At the TASK level, interstitial O near the interface of amorphous SiO2 on amorphous InGaZnO4 (5.1 Å into the amorphous InGaZnO4 from interface 1, bonded to 1 O at charge +2, bonded to 1 Ga + 1 In + 1 Zn at charge 0) (remark: one site in one model; shallow levels aren't counted; includes a wider rearrangement of the stack; the defect moves or rebonds away from this site; its depth differs with its charge) shows a stable charge with the Fermi level at the VBM of amorphous InGaZnO4 of 2 e and a stable charge with the Fermi level at the CBM of amorphous InGaZnO4 of 0.00 e.